{"compound": "CuAg7Cd4", "space_group": "P-3m1", "method": "GGA-PBE", "remark": "doubtful: the cell and its end members may not have kept one structure", "excess enthalpy over a mechanical mixture of P63/mmc Cu2Cd and P63/mmc Ag2Cd [meV/atom]": 3.251}